the Ni2Cu5Sn4Sb4 (0001) surface (P-3m1) was studied in r2SCAN, where its sulfur adsorption energy calculated with the r²SCAN functional equals 0.39 eV.